DFT results

formula	system	functional	remark	result
Hf(NH3)CpCl adsorbed on Hf/N-terminated HfN(100)	-	rev-vdW-DF2	the program warned about an electronic state	minimum bond length from adsorbed-species hafnium to surface nitrogen 2.16 angstrom; nearest-neighbor distance from adsorbate Hf to surface Hf 3.07 angstrom; minimum bond length from adsorbed-species carbon to surface hafnium 2.56 angstrom; minimum bond length from adsorbed-species hydrogen to surface hafnium 2.30 angstrom; minimum bond length from adsorbed-species chlorine to surface hafnium 2.64 angstrom; longest hafnium-carbon bond length in the adsorbate 2.57 angstrom
Hf(NMe2)4 adsorbed on aminated monoclinic HfO2(001), with 3.8 bridging NH2 and 3.8 bridging OH per nm²	adsorbed as the whole molecule, 0.95 per square nanometre	r²SCAN+rVV10	the surface is metastable, as it has a lower form; at best metastable, as a reacted form is lower in r2SCAN+rVV10	min. d(Hf–N), adsorbate Hf to surface N 2.77 angstrom; min. d(N–Hf), adsorbate N to surface Hf 2.39 angstrom; min. d(Hf–O), adsorbate Hf to surface O 2.12 angstrom; largest Hf-N bond length change upon adsorption 0.363 angstrom; largest C-N bond length change upon adsorption 0.027 angstrom; largest C-H bond length change upon adsorption 0.013 angstrom